Simulation summary

r2SCAN run on Fe5Pd2Pt5 (C2/m) finished: sizes of spin moments (with spin-orbit coupling, Pd) = 0.22 μB, sizes of spin moments (with spin-orbit coupling, Pt) = 0.40 μB, net spin moment (with spin-orbit coupling) = 18.23 μB per formula unit
r2SCAN run on La2Ni3IrSn4 (P-4m2, #115) finished: sizes of spin moments (with spin-orbit coupling, Ir) = 0.20 μB, net spin moment (with spin-orbit coupling) = 0.75 μB per formula unit
r2SCAN+rVV10 run on CdOsBr6 (C2/m) finished: sizes of spin moments (with spin-orbit coupling, Os) = 1.11 μB
r2SCAN run on NpAsS (P21/m) finished: sizes of spin moments (with spin-orbit coupling, Np) = 3.47 μB, net spin moment (with spin-orbit coupling) = 3.83 μB per formula unit